Computed values

Task: estimate the r2SCAN+U result for MnV2O7 (space group Pa-3).
Answer: bulk modulus 44 GPa

Task: estimate the r2SCAN meta-GGA result for the calcium magnesium oxide CaMg$_{4}$O$_{5}$ (space group R$\bar{3}$m, No. 166).
Answer: bulk modulus 152 GPa

Q: What does r2SCAN meta-GGA give for the cobalt silicide Co$_{8}$Si (space group I4/mmm, No. 139)?
A: The bulk modulus is 202 GPa.

Task: estimate the r2SCAN meta-GGA result for the palladium tin germanide Pd$_{3}$Sn$_{2}$Ge (space group P2$_{1}$/c, No. 14).
Answer: bulk modulus 115 GPa

Task: estimate the r2SCAN meta-GGA result for TiPt$_{2}$Cd intermetallic (space group Pmma, No. 51).
Answer: bulk modulus 163 GPa

Q: What does r2SCAN+rVV10 give for the calcium silver magnesium fluoride Ca$_{5}$Ag$_{4}$Mg$_{5}$F$_{24}$ (space group P2$_{1}$/c, No. 14)?
A: The bulk modulus is 80 GPa.

Task: estimate the r2SCAN+rVV10 result for Sn3O4F4 (space group P-4m2).
Answer: bulk modulus 92 GPa

Task: estimate the r2SCAN+rVV10 result for the sodium praseodymium telluride NaPrTe$_{2}$ (space group I4$_{1}$/amd, No. 141).
Answer: bulk modulus 37 GPa

Q: What does r2SCAN meta-GGA give for the radium gallium oxide RaGa$_{4}$O$_{7}$ (space group P6$_{3}$/m, No. 176)?
A: The bulk modulus is 149 GPa.

Task: estimate the r2SCAN+rVV10 result for KYMgGe2Se6 (space group P312).
Answer: bulk modulus 24 GPa

Q: What does r2SCAN meta-GGA give for Ca15OsO16 (space group Im-3m)?
A: The bulk modulus is 124 GPa.

Task: estimate the r2SCAN meta-GGA result for AcMgSi (space group P4/nmm).
Answer: bulk modulus 55 GPa